First-principles data

[DFT-LDA] Bi2Ge2STe4 [R3m], neutral Ge monovacancy (V_Ge) (next to 3 Te), 36-atom supercell, referenced to the pure elements (remark: doubtful: it includes the strain energy of another functional's geometry): formation enthalpy = 1.25 eV
[r²SCAN] Ca3N2 [C2/m]: cell volume per atom = 17.1 Å3/atom
[GGA-PBEsol] Au2Hf [I4/mmm], neutral Hf monovacancy (V_Hf), cell size N_atoms = 27: DOS near E_F (about ±0.4 eV) = 0.326 states/eV per atom
[optPBE-vdW] SbScTe(010) surface [Pnma], film thickness 8.1 Å: surface energy γ = 0.78 J m⁻²
[r²SCAN] La2SbSe(11-20) surface [R-3m], film thickness 4.4 Å: ⟨d_NN⟩ = 2.944 Å, vertical distance between the film's topmost and bottommost nuclei = 2.776 Å, shortest interatomic contact = 2.895 Å
[PET-OMat-S (machine-learned potential)] rock salt PbTe [Fm-3m], S-on-Te substitution (S_Te), 1 in every 16 substituted: energy of substitution = -0.13 eV
[HSE12s] LaMg2Y2(001) surface [Cmcm], film thickness 5.5 Å: DOS near E_F (about ±0.2 eV) = 1.034 states/eV per atom
[r²SCAN] Hf2N5VZr2 [R-3m], O-on-N substitution (O_N) (next to 3 Hf and 3 Zr), 1 in every 20 substituted: unit cell dimension a = 3.211 Å, c-axis lattice parameter = 38.41 Å, ⟨d⟩ from the doped site to its 6 NNs = 2.356 Å
[GGA-PBEsol] F5Rb2Sb [Cmcm], Pb-on-Sb substitution (Pb_Sb), 1 in every 4 substituted: total spin moment per cell = 1 Bohr magnetons, highest spin moment of any atom = 0.156 Bohr magnetons
[GGA-PBEsol] KGdS2 [R-3m], (11-20) surface, 4.0 Å film: highest spin moment of any atom = 6.925 Bohr magnetons
[SOGGA11] KPtRbTe2 [Imm2]: incompressibility = 17 GPa
[r2SCAN+SOC] Ga3BN2P2 [P3m1], (11-20) surface, 6.7 Å film: electron affinity (EA) = 3.93 eV
[WC] Al2As5BGa2(11-20) surface [R3m], film thickness 7.8 Å (remark: doubtful: it includes the strain energy of another functional's geometry): surface energy γ = 0.65 J m⁻²
[vdW-DF3-opt1] HgS2SeZn2(11-20) surface [R3m], film thickness 7.9 Å (remark: doubtful: it includes the strain energy of another functional's geometry): surface energy γ = 0.33 J m⁻²
[rVV10] Mo2S7SeV2 [P1], Ta-on-Mo substitution (Ta_Mo) (next to 5 S and 1 Se), 1 in every 4 substituted: DOS near E_F (about ±0.4 eV) = 0.608 states/eV per atom, spin polarization near E_F = -1.87 %, total spin moment per cell = 1.168 Bohr magnetons, highest spin moment of any atom = 0.374 Bohr magnetons
[GGA-PBEsol] Br2PtSe2, neutral Se-on-Br antisite defect (Se_Br) in a sheet, cell size N_atoms = 20 (remark: doubtful): work function φ = 5.71 eV